DFT results

Al2Cu in I4/mcm, tetragonal, interstitial F paired with Ti substituting for Al, θ phase structure, 96-site supercell, 3.93 Å apart, sharing 1 host neighbour, F beside 2 Al | RPBE on rescaled r2SCAN geometries (remark: not checked against measurements; the interaction reaches far, so further shells and periodic images may matter) | binding energy E_b (positive values indicate an attractive interaction) 0.155 eV
amorphous Ga-Zn oxide (Ga:Zn = 1:2), Zn atom (bonded to 4 O; 2.72 Å from the defect) at interstitial H (charge +1; as a hydroxyl; nearest metals Ga at 2.4 Å, Zn at 2.4 Å, Zn at 2.4 Å, Zn at 2.7 Å and Zn at 2.9 Å) | LAK on r2SCAN geometries (remark: such values missed their lab check; a learned potential made the glass; includes a lasting rearrangement of the glass) | ⁶⁷Zn quadrupole coupling C_Q (eQV_zz/h) 31.4 MHz
the reaction CH3CHC(O)CHCCHCHCH* + O* → CH3CHC(O)CHCCHCHC* + OH* on Ru(0001) | optB88-vdW//rev-vdW-DF2 (remark: not checked against measurements) | ΔE_rxn (species adsorbed separately) 0.41 eV
amorphous Ga2O3, O atom (bonded to 3 Ga; 3.30 Å from the defect) at an O vacancy (charge 0; the missing O was bonded to 3 Ga; nearest metals Ga at 1.4 Å, Ga at 1.6 Å, Ga at 2.1 Å, Ga at 3.0 Å and Ga at 3.4 Å) | LAK on r2SCAN geometries (remark: such values missed their lab check; a learned potential made the glass) | ¹⁷O quadrupolar coupling constant C_Q 5.91 MHz
gas-phase dissociative electron attachment e⁻ + GaMe2(SH) → GaMe2⁻ + SH | PBE0-D3(BJ)//ωB97X-D3(BJ) (remark: not checked against measurements) | thermodynamic threshold energy at 0 K 2.89 eV
ZrBr3 in P63/mcm | optB88-vdW//rev-vdW-DF2 (remark: not checked against measurements; has imaginary modes; open d shells are described poorly without a U) | ΔG_f(200 °C) from Zr(s) and Br2(g, 1 bar), harmonic approximation -1.418 eV per atom | ΔG_f(300 °C) from Zr(s) and Br2(g, 1 bar), harmonic approximation -1.360 eV per atom | ΔG_f(400 °C) from Zr(s) and Br2(g, 1 bar), harmonic approximation -1.303 eV per atom
hydroxylated monoclinic ZrO2(-111), with 4.5 bridging OH per nm², reaction Ru(PhEt)(Et-chd) → Ru(PhEt)* + Et-chd (Ru(PhEt)(Et-chd) = (1-ethyl-1,4-cyclohexadiene)(ethylbenzene)ruthenium), 1.33 nm² cell, gas at 10 Pa | transition-state theory on rev-vdW-DF2//r2SCAN+rVV10 (remark: this method missed its lab check on sticking probabilities; a lower path may exist; a structure isn't fully relaxed; with estimated vibrations) | log10 of the site-normalised net rate (s⁻¹) at 150 °C, parallel reactions not considered -20.2 | log10 of the site-normalised net rate (s⁻¹) at 250 °C, parallel reactions not considered -16.7 | log10 of the site-normalised net rate (s⁻¹) at 350 °C, parallel reactions not considered -14.2 | log10 of the site-normalised net rate (s⁻¹) at 450 °C, parallel reactions not considered -12.4
monoclinic HfO2, (C_{O}–N_{O}) defect complex, charge +2, spin 1/2, on the O site with 3 Hf at a mean 2.08 Å and the O site with 3 Hf at a mean 2.08 Å, about C1 symmetry, nucleus: Hf with 6 O at 2.03 to 2.25 Å and 1 C at 2.38 Å, 2.38 Å from the atom with the most spin | PBEsol on HSE06 geometries | atomic spin population (Voronoi partitioning) 0.051 electrons
As in place of one Cu atom in the top plane of the Cu(111) surface | rev-vdW-DF2 (remark: this method missed its lab check on pure metals) | E_form(As_Cu) with respect to AsH3(g) − 3/2 H2(g) and solid Cu -1.60 eV | energy of segregation from the corresponding site 4.1 Å deep to this site (negative if favorable) -1.07 eV
β-Si3N4(0001) with 6.0 OH and 6.0 NH per nm², reaction N-H* + hexyne → N-(hexyne·H)* (hexyne = 3-hexyne), 1.50 nm² cell, gas at 10 Pa | transition-state theory on rev-vdW-DF2//r2SCAN+rVV10 (remark: this method missed its lab check on sticking probabilities; a higher saddle may lie on the way; an unconfirmed saddle; the slab has a lower form; with estimated vibrations) | log10 k_fwd (k_fwd in s⁻¹, adsorbed reactant) at 250 °C -21.7
gaseous Ru(iPrCp), name: (isopropylcyclopentadienyl)ruthenium | binary-encounter-Bethe (BEB) theory on Hartree-Fock orbitals with an ωB97M-V threshold (remark: not checked against measurements; Hartree-Fock's electronic state may differ from DFT's) | total electron-impact ionization cross section at 50 eV 24.5 Å² | total electron-impact ionization cross section at 70 eV 25.7 Å² | total electron-impact ionization cross section at 100 eV 24.9 Å² | total electron-impact ionization cross section at 200 eV 19.8 Å² | total electron-impact ionization cross section at 500 eV 11.6 Å² | total electron-impact ionization cross section at 1000 eV 7.05 Å²
individual Mo adatom on Rh(111) in the presence of 0.25 ML of coadsorbed C | r2SCAN+rVV10 (remark: not checked against measurements; the slab's magnetism may be an artefact; the added element's arrangement is assumed) | ΔE_hop, easy direction 1.456 eV
amorphous indium gallium oxide with an atomic In:Ga ratio of 1:5, Ga atom (neighbours O at 1.84, 1.86, 1.88 and 1.97 Å; nearest metal Ga at 2.74 Å; 4.12 Å from the defect) at an O vacancy (charge +1; the missing O was bonded to 1 In and 2 Ga; nearest metals Ga at 1.8 Å, In at 2.0 Å, Ga at 2.5 Å, Ga at 3.4 Å and Ga at 3.5 Å) | DFT-r2SCAN (remark: not checked against measurements; a learned potential made the glass; this method's Ga and In couplings were 30 to 70% too small in two measured radicals; the isotropic part lacks core polarization) | A_iso(⁶⁹Ga) 174 MHz | principal ⁶⁹Ga hyperfine coupling constant of smallest magnitude 170 MHz | ⁶⁹Ga hyperfine principal value (intermediate in magnitude) 170 MHz | principal value of A(⁶⁹Ga) with the largest magnitude 181 MHz
gas-phase dissociation Zr(NEt2)⁺ (rearranged) → Zr + NEt2⁺ (rearranged) | ωB97M-V//ωB97X-D3(BJ) (remark: not checked against measurements; an atom's spin-orbit lowering may be too small) | dissociation energy D_0 2.90 eV
orthorhombic Pca2_1 HfO2 with Gd and Sc on 3.12% and 3.12% of the cation sites and compensating V_O on 1.56% of the O sites, mechanically free, single Hf30GdScO63 SQS, monodomain, long axis as 1, polarization as 3, sign of P taken from the fluorite reference | r2SCAN+rVV10 (remark: not checked against measurements) | e33 -1.29 C/m2 | e31 -1.37 C/m2 | e32 -1.30 C/m2 | e15 -0.20 C/m2 | e24 0.63 C/m2
amorphous InGaZnO4 with a low mass density of 5.24 g cm⁻³, O atom (bonded to 2 In and 1 Ga; 2.81 Å from the defect) at an O vacancy holding one H (charge +1; as H on metal; the missing O was bonded to 2 Ga and 2 Zn; nearest metals Ga at 1.8 Å, Ga at 1.9 Å, Zn at 2.6 Å, Zn at 3.3 Å and Zn at 3.6 Å) | LAK on r2SCAN geometries (remark: such values missed their lab check; a learned potential made the glass) | ¹⁷O quadrupolar coupling constant C_Q 4.30 MHz
gas-phase dissociative ionization e⁻ + 4-FC6H4NH2 → C6H6N⁺ (SMILES Nc1cc[c]cc1) + F + 2 e⁻, parent molecule: 4-fluoroaniline | B2GP-PLYP-D3(BJ)//ωB97X-D3(BJ) (remark: this method's mean absolute error is over its lab check's limit) | thermodynamic threshold energy at 0 K 13.05 eV
Be-doped wurtzite Zn0.67Mg0.33O with Be on 8.33% of cation sites, zero stress, one Zn28Mg16Be4O48 special quasirandom structure (SQS) | r2SCAN+rVV10 | crystal volume per cation-sublattice site 22.46 Å3 | lattice parameter ratio c/a 1.590 | mean u parameter 0.3834
amorphous oxide with a metal composition of In:Ga:Zn = 4:2:3, O atom (bonded to 2 In and 2 Ga; 2.89 Å from the defect) at an O vacancy holding two H (charge +2; as one H on metal and a hydroxyl; the missing O was bonded to 3 In and 1 Zn; nearest metals In at 2.0 Å, Zn at 2.1 Å, In at 2.3 Å, In at 2.7 Å and Ga at 3.1 Å) | LAK on r2SCAN geometries (remark: such values missed their lab check; a learned potential made the glass) | ¹⁷O quadrupolar coupling constant C_Q 1.38 MHz
a-SiCN:H with 21 at.% H (modeled as Si46N32C26H28), reaction Si-H + NH3 → Si-NH2 + H2 of one molecule with one Si-H bond, single typical site, bond length 1.49 Å, target Si coordination: 1 H, 1 N, 2 C, leaving H coordination: 1 Si | rev-vdW-DF2 on r2SCAN+rVV10 geometries (remark: the same calculation in r2SCAN+rVV10 missed its lab check on reaction energies; the glass is a bond-switching model; other bonds change too; this glass's gap and easiest reactions may be those of defects) | overall reaction energy from the separated molecule and glass to the reacted glass and gaseous by-product (negative if exothermic) -0.04 eV
an isolated pair of neutral Rh and Pt atoms, lowest electronic state found, relative to the separate atoms | scalar-relativistic CCSD(T) (remark: not checked against measurements; lacks spin-orbit coupling, which matters here) | interatomic potential at 1.1 Å 156.3 eV | interatomic potential at 1.2 Å 97.20 eV | interatomic potential at 1.3 Å 60.76 eV | interatomic potential at 1.4 Å 36.91 eV | interatomic potential at 1.5 Å 21.72 eV | interatomic potential at 1.6 Å 12.15 eV
reaction Ir(MeCp)(chd)* → Ir(cyclo[C(CH2)CHCHCHCH])(chd)* + H* on Ir(211), chd: 1,3-cyclohexadiene | r2SCAN+rVV10//rev-vdW-DF2 (remark: this method puts whole depositions too far uphill; a pose with a barely broken bond is lower) | ΔE_rxn (species adsorbed separately) -1.37 eV
alpha-quartz O2Si in P3221, trigonal, (Ge_{Si}–P_{Si}) defect complex, charge +1, atom: O with 1 P at 1.53 Å and 1 Ge at 1.80 Å, 1.5 Å from the defect | r2SCAN ΔSCF (remark: such values missed their lab check) | O 1s XPS chemical shift relative to the defect-free host 2.15 eV | O 1s BE shift due to initial-state effects, relative to the perfect lattice 2.45 eV | final-state contribution to the O 1s core-level shift relative to the perfect crystal -0.30 eV
H-terminated Si(111) with one H per top-layer Si atom, etch step H2O2(g) → H2O (near the surface, with no covalent bond to it) + O (on its neighbour Si and the site's own Si), with the surface's Si-Si (the named bond) parted (the first reaction of H2O2 near the Si-Si back bond of (*Si)3SiH), 1.15 nm² surface cell | rev-vdW-DF2//r2SCAN+rVV10 (remark: not checked against measurements) | adsorption energy before reaction (negative if bound) -0.17 eV | energy change from the separated reactants to the product -4.28 eV